Computed values

At the TASK on r²SCAN geometries level, P63mc 4H-SiC with 1.56% substitution of C by As (7.6×10²⁰ cm⁻³) (neutral impurity under periodic boundary conditions, hexagonal-layer site surrounded by 4 Si, site-symmetry group 3m, cell held at the undoped r2SCAN lattice, without spin-orbit coupling) (remark: not checked against measurements; another form is close in energy, and other methods may prefer it; the Fermi level is uncertain) shows a Fermi level above the conduction band edge of 0.350 eV.
According to r²SCAN, Hf-doped InGaZnO4 (R3m, 11.1% of Ga sites substituted, 1.4×10²¹ cm⁻³) (host crystal with unmixed Ga and Zn layers at its undoped r2SCAN lattice constants, regularly spaced neutral dopants, without spin-orbit effects) (remark: not checked against measurements) has a Fermi level above the conduction band edge (undoped host with as many electrons in rigid bands) of 1.338 eV and a density of states at the Fermi level (undoped host with as many electrons in rigid bands) of 2.1e+21 per eV per cm³.
According to r²SCAN, Al-doped InGaZnO4 (R3m, 11.1% of Zn sites substituted, 1.4×10²¹ cm⁻³) (host crystal with unmixed Ga and Zn layers at its undoped r2SCAN lattice constants, regularly spaced neutral dopants, without spin-orbit effects) (remark: not checked against measurements) has a Fermi level above the conduction band edge of 1.328 eV.
According to HSE06 on r²SCAN geometries, InAs (F-43m) with Sn on 6.25% of the In sites (1.1×10²¹ cm⁻³) (periodic array of neutral dopants, at the undoped r2SCAN+rVV10 lattice, no spin-orbit coupling) (remark: not checked against measurements; the sampled k-points may miss some valleys) has a Fermi level above the conduction band edge of 1.439 eV.
According to r²SCAN, β-Ga2O3 (C2/m) with Sn on 8.33% of the Ga sites (3.2×10²¹ cm⁻³) (periodic array of neutral dopants, site beside 6 O, at the undoped r2SCAN lattice, site symmetry m, no spin-orbit coupling) (remark: not checked against measurements; the Fermi level is uncertain) has a Fermi level above the conduction band edge of 1.848 eV.
According to HSE06 on r²SCAN geometries, hexagonal GaN (P63mc) with O substituting for 2.78% of the N atoms (1.2×10²¹ cm⁻³) (periodic neutral impurities, r2SCAN lattice of the undoped host, spin-orbit coupling neglected) (remark: not checked against measurements) has a Fermi level above the conduction band edge (undoped host with as many electrons in rigid bands) of 1.329 eV and a density of states at the Fermi level (undoped host with as many electrons in rigid bands) of 2e+21 per eV per cm³.
According to HSE06 on r²SCAN geometries, C2/m β-Ga2O3 with 4.17% Si-for-Ga substitution (1.6×10²¹ dopants per cm³) (ordered neutral dopants, site CN = 4 (O neighbors), undoped-host lattice (r2SCAN), site sym. m, w/o SOC) (remark: not checked against measurements) has a Fermi level above the conduction band edge of 1.414 eV.
According to HSE06 on r²SCAN geometries, P-site-doped InP (F-43m) with 6.1×10²⁰ Se atoms per cm³ (3.12% of that sublattice) (periodically repeated neutral impurity, at the pure host's r2SCAN+rVV10 lattice constants, SOC not included) (remark: not checked against measurements; the sampled k-points may miss some valleys) has a Fermi level above the conduction band edge of 1.012 eV.
According to TASK on r²SCAN geometries, C2/m β-Ga2O3 with 2.78% F-for-O substitution (1.6×10²¹ dopants per cm³) (ordered neutral dopants, 3 Ga neighbors (1 tetrahedral), undoped-host lattice (r2SCAN), site sym. m, w/o SOC) (remark: not checked against measurements; another form is close in energy, and other methods may prefer it) has a Fermi level above the conduction band edge (undoped host with as many electrons in rigid bands) of 1.279 eV and a density of states at the Fermi level (undoped host with as many electrons in rigid bands) of 2.4e+21 per eV per cm³.
At the r²SCAN level, SnO2 (space group P42/mnm) with 2.08% of the Sn atoms replaced by Ta (5.7×10²⁰ cm⁻³) (periodic neutral impurities, r2SCAN lattice of the undoped host, spin-orbit coupling neglected) (remark: not checked against measurements) shows a Fermi level above the conduction band edge of 0.878 eV.
At the r²SCAN level, Ti-doped InGaZnO4 (R3m, 25% of In sites substituted, 3.1×10²¹ cm⁻³) (host crystal with unmixed Ga and Zn layers at its undoped r2SCAN lattice constants, regularly spaced neutral dopants, without spin-orbit effects) (remark: not checked against measurements; dopant states pin the Fermi level, so the carrier count is an estimate) shows a Fermi level above the conduction band edge (undoped host with as many electrons in rigid bands) of 0.814 eV and a density of states at the Fermi level (undoped host with as many electrons in rigid bands) of 1.2e+21 per eV per cm³.
According to TASK on r²SCAN geometries, heavily P-doped 4H-SiC (P6_3mc) with 2.78% substitution on the Si sublattice (1.3×10²¹ cm⁻³) (r2SCAN cell dimensions of the dopant-free crystal, periodic neutral dopants, k site 4-fold coordinated by C, local point group 3m, spin-orbit effects excluded) (remark: not checked against measurements; another form is close in energy, and other methods may prefer it) has a Fermi level above the conduction band edge (undoped host with as many electrons in rigid bands) of 0.431 eV and a density of states at the Fermi level (undoped host with as many electrons in rigid bands) of 7.2e+21 per eV per cm³.
According to TASK on r²SCAN geometries, SnO2 (P42/mnm) heavily doped with P to 1.7×10²¹ cm⁻³ (6.25% substitution of Sn) (periodic neutral impurities, r2SCAN lattice of the undoped host, spin-orbit coupling neglected) (remark: not checked against measurements) has a Fermi level above the conduction band edge (undoped host with as many electrons in jellium) of 1.505 eV.
According to LAK on r²SCAN geometries, Nb-doped InGaZnO4 (R3m, 11.1% of Zn sites substituted, 1.4×10²¹ cm⁻³) (host crystal with unmixed Ga and Zn layers at its undoped r2SCAN lattice constants, regularly spaced neutral dopants, without spin-orbit effects) (remark: not checked against measurements) has a Fermi level above the conduction band edge (undoped host with as many electrons in jellium) of 1.312 eV.
According to LAK on r²SCAN geometries, As-site-doped InAs (F-43m) with 6.6×10²⁰ Te atoms per cm³ (3.7% of that sublattice) (periodically repeated neutral impurity, at the pure host's r2SCAN+rVV10 lattice constants, SOC not included) (remark: not checked against measurements) has a Fermi level above the conduction band edge (undoped host with as many electrons in rigid bands) of 1.214 eV and a density of states at the Fermi level (undoped host with as many electrons in rigid bands) of 3.6e+21 per eV per cm³.
According to r²SCAN, SnO2 (P42/mnm) with W on 3.12% of the Sn sites (8.6×10²⁰ cm⁻³) (periodic array of neutral dopants, at the undoped r2SCAN lattice, no spin-orbit coupling) (remark: not checked against measurements) has a Fermi level above the conduction band edge (undoped host with as many electrons in rigid bands) of 1.115 eV and a density of states at the Fermi level (undoped host with as many electrons in rigid bands) of 1.5e+21 per eV per cm³.
According to LAK on r²SCAN geometries, Si3Ge (P-4m2) with Bi on 0.694% of the Si sites (2.5×10²⁰ cm⁻³) (ordered alloy, periodic array of neutral dopants, site beside 2 Si and 2 Ge, at the undoped r2SCAN lattice, site symmetry mm2, no spin-orbit coupling) (remark: not checked against measurements; another form is close in energy, and other methods may prefer it) has a Fermi level above the conduction band edge (undoped host with as many electrons in rigid bands) of 0.226 eV and a density of states at the Fermi level (undoped host with as many electrons in rigid bands) of 2.7e+21 per eV per cm³.
At the TASK on r²SCAN geometries level, SnO2 (P42/mnm) heavily doped with H to 1.7×10²¹ cm⁻³ (3.12% substitution of O) (periodic neutral impurities, r2SCAN lattice of the undoped host, spin-orbit coupling neglected) (remark: not checked against measurements) shows a Fermi level above the conduction band edge (undoped host with as many electrons in jellium) of 1.505 eV.
At the r²SCAN level, ZnO (space group P6_3mc) doped with 8.8×10²⁰ cm⁻³ of Nb replacing 2.08% of the Zn atoms (periodic array of neutral dopants, at the undoped r2SCAN lattice, site symmetry m, no spin-orbit coupling) (remark: not checked against measurements; another form is close in energy, and other methods may prefer it; the Fermi level is uncertain) shows a Fermi level above the conduction band edge of 1.443 eV.
According to TASK on r²SCAN geometries, InGaZnO4 (R3m) with Sb on 11.1% of the Zn sites (1.4×10²¹ cm⁻³) (crystal with Ga and Zn in separate layers, periodic array of neutral dopants, at the undoped r2SCAN lattice, no spin-orbit coupling) (remark: not checked against measurements) has a Fermi level above the conduction band edge (undoped host with as many electrons in rigid bands) of 1.249 eV and a density of states at the Fermi level (undoped host with as many electrons in rigid bands) of 2.1e+21 per eV per cm³.
At the r²SCAN level, Sb-doped Ge (Fd-3m, 6.8×10²⁰ cm⁻³, 1.56 at.% substitutional Sb) (neutral dopants in a periodic supercell, undoped r2SCAN lattice parameters, without SOC, CBM taken at L) (remark: not checked against measurements; the sampled k-points may miss some valleys) shows a Fermi level above the conduction band edge (undoped host with as many electrons in jellium) of 0.410 eV.
At the LAK on r²SCAN geometries level, Si-doped InGaZnO4 (R3m, 4% of In sites, 4.9×10²⁰ cm⁻³) (host crystal with unmixed Ga and Zn layers at its undoped r2SCAN lattice constants, regularly spaced neutral dopants, without spin-orbit effects) (remark: not checked against measurements) shows a Fermi level above the conduction band edge (undoped host with as many electrons in rigid bands) of 0.762 eV and a density of states at the Fermi level (undoped host with as many electrons in rigid bands) of 1.2e+21 per eV per cm³.
At the r²SCAN level, P-4m2 Si3Ge with 7.5×10²⁰ Sb atoms/cm³ occupying 6.25% of the Ge positions (ordered alloy, neutral dopants in a periodic supercell, undoped r2SCAN lattice parameters, without SOC) (remark: not checked against measurements) shows a Fermi level above the conduction band edge (undoped host with as many electrons in rigid bands) of 0.403 eV and a density of states at the Fermi level (undoped host with as many electrons in rigid bands) of 4.2e+21 per eV per cm³.
According to HSE06 on r²SCAN geometries, Ge-site-doped SiGe (F-43m) with 7.3×10²⁰ Sb atoms per cm³ (3.12% of that sublattice) (ordered alloy, neutral dopants in a periodic supercell, undoped r2SCAN lattice parameters, without SOC) (remark: not checked against measurements) has a Fermi level above the conduction band edge (undoped host with as many electrons in rigid bands) of 0.242 eV and a density of states at the Fermi level (undoped host with as many electrons in rigid bands) of 4.8e+21 per eV per cm³.
At the TASK on r²SCAN geometries level, P63mc 4H-SiC with 0.781% substitution of C by N (3.8×10²⁰ cm⁻³) (neutral impurity under periodic boundary conditions, hexagonal-layer site surrounded by 4 Si, site-symmetry group 3m, cell held at the undoped r2SCAN lattice, without spin-orbit coupling) (remark: not checked against measurements; another form is close in energy, and other methods may prefer it) shows a Fermi level above the conduction band edge of 0.230 eV.
According to r²SCAN, hexagonal GaN (P63mc) with Se substituting for 2.78% of the N atoms (1.2×10²¹ cm⁻³) (periodic neutral impurities, r2SCAN lattice of the undoped host, spin-orbit coupling neglected) (remark: not checked against measurements) has a Fermi level above the conduction band edge of 1.313 eV.
At the LAK on r²SCAN geometries level, the F-43m phase of InAs with Se-for-As substitution at 6.25% of the As positions (doping level 1.1×10²¹ cm⁻³) (periodically repeated neutral impurity, at the pure host's r2SCAN+rVV10 lattice constants, SOC not included) (remark: not checked against measurements) shows a Fermi level above the conduction band edge (undoped host with as many electrons in rigid bands) of 1.318 eV and a density of states at the Fermi level (undoped host with as many electrons in rigid bands) of 5.4e+21 per eV per cm³.
According to TASK on r²SCAN geometries, As-site-doped InAs (F-43m) with 6.6×10²⁰ S atoms per cm³ (3.7% of that sublattice) (periodically repeated neutral impurity, at the pure host's r2SCAN+rVV10 lattice constants, SOC not included) (remark: not checked against measurements; the sampled k-points may miss some valleys) has a Fermi level above the conduction band edge (undoped host with as many electrons in jellium) of 1.288 eV.
According to TASK on r²SCAN geometries, In-site-doped InAs (F-43m) with 2.8×10²⁰ Ge atoms per cm³ (1.56% of that sublattice) (periodically repeated neutral impurity, at the pure host's r2SCAN+rVV10 lattice constants, SOC not included) (remark: not checked against measurements) has a Fermi level above the conduction band edge (undoped host with as many electrons in rigid bands) of 1.131 eV and a density of states at the Fermi level (undoped host with as many electrons in rigid bands) of 1.2e+21 per eV per cm³.
According to r²SCAN, Si3Ge:As (P-4m2, 4.17% of Si sites, [As] = 1.5×10²¹ cm⁻³) (ordered alloy, periodic array of neutral dopants, site beside 2 Si and 2 Ge, at the undoped r2SCAN lattice, site symmetry mm2, no spin-orbit coupling) (remark: not checked against measurements; another form is close in energy, and other methods may prefer it) has a Fermi level above the conduction band edge (undoped host with as many electrons in rigid bands) of 0.539 eV and a density of states at the Fermi level (undoped host with as many electrons in rigid bands) of 7e+21 per eV per cm³.
At the TASK on r²SCAN geometries level, SnO2 (space group P42/mnm) with 1.56% of the O atoms replaced by H (8.6×10²⁰ cm⁻³) (periodic neutral impurities, r2SCAN lattice of the undoped host, spin-orbit coupling neglected) (remark: not checked against measurements) shows a Fermi level above the conduction band edge (undoped host with as many electrons in jellium) of 1.040 eV.
According to r²SCAN, SnO2 (P42/mnm) heavily doped with H to 1.1×10²¹ cm⁻³ (2.08% substitution of O) (periodic neutral impurities, r2SCAN lattice of the undoped host, spin-orbit coupling neglected) (remark: not checked against measurements; the Fermi level is uncertain) has a Fermi level above the conduction band edge of 0.924 eV.